1. monoclinic indium monoselenide, at 1 GPa: r2SCAN+rVV10 lowest ω<sub>opt</sub>(Γ) (< 0 if imaginary) 56.68 cm⁻¹
2. InGa<sub>2</sub>AlAs<sub>4</sub> (#160), -3% uniaxial strain along [0001], other dimensions held: GGA-PBE (remark: doubtful: the gap is so narrow that the bands may be inverted) electron effective mass 0.03 m0
3. aluminum niobate (AlNbO<sub>4</sub>) (#115): HSEsol calculated VBM–CBM gap 3.54 eV
4. β-Sn3N4 (P63/m), -3% biaxial strain in the (0001) plane: revPBE+D3(BJ) strain-induced change in total energy 19.10 meV per atom, mean in-plane stress σ<sub>∥</sub> (positive = tensile) -6.050 GPa
5. tantalum digermanide (TaGe<sub>2</sub>) (#139), at 3 GPa: PET-OMAD-S (machine-learned potential) (remark: without LO-TO splitting) highest phonon wavenumber at q = 0 (without LO–TO splitting) 220 cm⁻¹
6. MgCd<sub>2</sub>ZnO<sub>4</sub> (#156): GGA-PBEsol calculated direct gap E<sub>g</sub>,dir 0.312 eV
7. HgMg3S2Se2 (P3m1), -2% biaxial strain in the (11-20) plane: r²SCAN average volume per atom 24.8 Å^3/atom
8. V<sub>3</sub>GeTe<sub>5</sub>Se (#42): GGA-PBE average volume per atom 20.9 Å^3/atom